Formula & Symmetry & Method & Volume [Å³/atom] \\
\hline
tetragonal RuZr$_2$Ge$_2$ & P4/mbm, no. 127 & GGA-PBEsol & 17.1 \\
Hf3TiRh4As4 & Pm & HSE & 15.7 \\